Simulation summary

La₆RhZn₂ intermetallic in #189, neutral native Zn interstitial, periodic cell with 27 atoms | r²SCAN | maximum change in position of a host atom: 1.167 Å
Y₂GeCl₂ in #166, neutral H interstitial, periodic cell with 35 atoms | r²SCAN+D3(BJ) | maximum change in position of a host atom: 0.120 Å
BaPtIrGe2 in I-4m2, neutral Ir interstitial, 25-atom cell | GGA-PBEsol | maximum change in position of a host atom: 0.554 Å
molybdenum bromide (MoBr₃) in #59, neutral Cu interstitial, periodic cell with 32 atoms | rVV10 | maximum change in position of a host atom: 0.235 Å
zirconium copper carbide (Zr₄CuC₂) in #63, neutral B interstitial, periodic cell with 28 atoms | r²SCAN | maximum change in position of a host atom: 0.411 Å
GeBiTe₃ in #2, neutral F interstitial, periodic cell with 30 atoms | rVV10 | maximum change in position of a host atom: 0.832 Å
Sc4Ru3Co in I4/mmm, neutral H interstitial, 32-atom cell | r²SCAN | maximum change in position of a host atom: 0.115 Å
H4MnO2Br2 in C2/m, neutral Mn interstitial, 36-atom cell | GGA-PBEsol (remark: not the ground state) | maximum change in position of a host atom: 2.496 Å